{"compound": "ordered Cd₀.₂₅Hg₀.₅Zn₀.₂₅S", "space_group": "I4̄2m, no. 121", "system": "boron dopant on a zinc site, 1/4 substitution", "method": "PBEsol", "substitution energy [eV]": 2.03}
{"compound": "ScPd₉Ag₂", "space_group": "P4/mmm, no. 123", "system": "gold dopant on a silver site, 1/8 substitution", "method": "HSE06", "remark": "doubtful: it includes the strain energy of another functional's geometry", "substitution energy [eV]": -0.12}
{"compound": "MnFe", "space_group": "P6̄m2, no. 187", "system": "molybdenum dopant on an iron site, 1/18 substitution", "method": "AM05", "remark": "doubtful: it includes the strain energy of another functional's geometry", "substitution energy [eV]": 0.92}
{"compound": "Zr₄N₃", "space_group": "P1̄, no. 2", "system": "carbon dopant on a nitrogen site (site 1 of 2), 1/12 substitution", "method": "r2SCAN+D3(BJ)-ATM", "substitution energy [eV]": 1.68}